DFT results

[LAK] Na5LiSbAs (space group R3m, rhombohedral): computed E_gap = 0.69 eV